Formula & Space group & Case & Theory & Result \\
\hline
Ga6Al2P5Sb3 & R3m & -0.8% biaxial strain in the (11-20) plane & r2SCAN & average volume per atom 23.2 Å³ per atom \\
Xe & Fm$\bar{3}$m & - & rev-vdW-DF2 & average volume per atom 59.8 Å³ per atom \\
AlTaGe & I4mm & - & PET-OMat-S (machine-learned potential) & lowest optical phonon frequency at Γ (imaginary shown as negative) 142.6 cm-1 \\
TaGaSrSe$_{5}$ & C2/c & - & LAK & theoretical energy gap 0.22 eV \\